Calculated properties

At the DFT-PBEsol level, a single adatom of Cu at a step of type A (square microfacet) on Zr(0001) shows a nearest-neighbor Zr distance at the step foot of 2.64 Å and an absolute Hirshfeld spin magnetic moment at the base of the step of 0.00 μB. According to r2SCAN+rVV10, a single Bi adatom on bare ZrN(100) (remark: the program warned about an electronic state) has a nearest-neighbour distance to Zr at the saddle point for the most facile hop of 3.08 Å, a transition-state height above the clean surface's topmost atom, for the lowest-barrier hop of 2.64 Å, a Bader charge at the saddle point of the lowest-barrier hop of -0.76 e and an absolute Hirshfeld spin moment of the adatom at the saddle point of the easiest hop of 0.81 μB.